When rhombohedral NbVCSi (R3m) is calculated with MACE-MPA-0 (machine-learned potential), the bulk modulus B0 is 175 GPa. When orthorhombic Hf3Ti3NiAl2 (Amm2) is calculated with RPBE, the V/N is 18.5 Å³ per atom. When rhombohedral Co3GeSnS2 (R-3m) is calculated with PBEsol, the magnetic moment is 0.07 μ_B/atom. When trigonal CdSnSb2 (P3m1) (+3% uniaxial strain along [0001]) is calculated with vdW-DF-C09, the electronic density of states near the Fermi level (within about 0.2 eV) is 0.286 states/eV per atom, the E_strain is 5.167 meV per atom and the uniaxial stress (tension positive) is 1.529 GPa. When monoclinic Sr5Zr3Si8 (C2) is calculated with RPBE, the electronic density of states near the Fermi level (within about 0.4 eV) is 0.666 states/eV per atom. When tetragonal CaPbF4 (P4/nmm) is calculated with SevenNet-0+D3(BJ) (machine-learned potential), the ΔEf is -2.96 eV atom⁻¹. We ran rev-vdW-DF2 on trigonal W2Se3Te (P3m1) (+1% biaxial strain in the (0001) plane) and found that its E_strain is 2.635 meV per atom and its mean in-plane stress (negative in compression) is 1.974 GPa. We ran PW91 on a nanosheet of GaS (on the lattice of GaSe) and found that its computed Eg is 1.57 eV. When monoclinic TaMo5 (P2/m) is calculated with SevenNet-l3i5 (machine-learned potential), the V/N is 16.2 Å³ per atom. When Y2OTe2 (P-6m2) is calculated with PBE, the computed Eg is 0.58 eV. We ran TPSS on monoclinic Hf2ZrTiSi4 (Pm) (+1.6% biaxial strain in the (010) plane) and found that its electronic density of states near the Fermi level (within about 0.2 eV) is 0.286 states/eV per atom. When hexagonal GaAs (P63/mmc) is calculated with GFN1-xTB (tight binding), the isotropic shear modulus μ (Hill approximation) is 15.96 GPa, the polycrystalline Young's modulus (Hill) is 44.27 GPa, the energy relative to zinc blende is 256.6 meV per atom, the Voigt-Reuss-Hill Poisson ratio ν_VRH is 0.387, the longitudinal sound velocity vl (polycrystalline) is 3.777 km/s and the isotropic aggregate VS is 1.622 km/s. Experiment gives GaAs (F-43m) a Young's modulus of 117 GPa, a Poisson's ratio of 0.24, a longitudinal speed of sound of 5150 m/s and a transverse speed of sound of 3.35 km/s (single crystal, 300 K, piezoelectrically active shear mode). Experiment gives GaAs (zincblende, F-43m) a shear modulus of 48.8 GPa (isotropic polycrystal average). When tetragonal Ba2FeTaO6 (P4/mmm) is calculated with PET-OMat-S (machine-learned potential) (remark: not the ground state), the isotropic shear modulus μ (Hill approximation) is 91.59 GPa, the polycrystalline Young's modulus (Hill) is 226.2 GPa, the c11 is 290.9 GPa, the c12 is 91.03 GPa, the c13 is 86.72 GPa and the c33 is 194.2 GPa. We ran HSE06@PBE on Li2CdSnS4 (Pmn21) (+1.5% biaxial strain in the (010) plane) and found that its computed Eg is 2.87 eV. Measurements on unstrained Li2CdSnS4 (orthorhombic, Pmn21) find a band gap of 3.26 eV. When trigonal Cd2SSe (P3m1) is calculated with LDA, the directionally averaged hole effective mass (harmonic mean) is 0.177 m₀. We ran HSE06@PBE on B4 ZnO (-0.8% uniaxial strain along [1-100]) and found that its computed Eg (direct) is 2.453 eV. Experiment gives unstrained ZnO (adamantine, P63mc) a band gap of 3.3 eV (300 K). We ran PBE on orthorhombic Hf2TiNbN4 (Cmmm) and found that its computed Eg is 0.00 eV. We ran LDA on tetragonal ZrGeO4 (I-4m2) (+1.5% biaxial strain in the (110) plane) and found that its computed Eg is 3.13 eV. We ran optB88-vdW on rhombohedral AlNb3 (R-3m) (on the lattice of AlMo3) and found that its electronic density of states near the Fermi level (within about 0.2 eV) is 0.719 states/eV per atom and its average band velocity magnitude at EF is 5.049 10⁵ m/s. We ran PBEsol on tetragonal Pb4SeTe3 (P4/mmm) and found that its V/N is 32.3 Å³ per atom. When ScGa2AlO6 (R3) is calculated with SevenNet-0 (machine-learned potential), the isotropic shear modulus μ (Hill approximation) is 82.48 GPa, the polycrystalline Young's modulus (Hill) is 217.1 GPa, the c11 is 339.6 GPa, the c12 is 161.9 GPa, the c13 is 118.8 GPa and the c33 is 300.5 GPa. We ran PBEsol on NaCl-type LiH (-3.6% biaxial strain in the (111) plane, other dimensions held) and found that its computed Eg is 2.66 eV. We ran PBEsol on a nanosheet of MnI2 (-1% uniaxial strain along a shortest lattice vector) and found that its directionally averaged hole effective mass (harmonic mean) is 0.539 m₀, its largest local spin magnetic moment μ_spin is 4.291 Bohr magnetons, its E_strain is 0.510 meV per atom and its uniaxial stress (tension positive) is -0.325 N/m. When hexagonal Y2InGaS6 (P-6m2) is calculated with MACE-MPA-0+D3(BJ) (machine-learned potential), the V/N is 23.4 Å³ per atom.